First-principles data

The (021) facet of Fe<sub>2</sub>Co<sub>5</sub>Be (Pbam, orthorhombic) was studied in r2SCAN, where its work function Φ equals 4.58 eV. Within r2SCAN, the (100) facet of FeGa<sub>4</sub> (Im-3m, cubic) is found to have a work function Φ of 3.57 eV.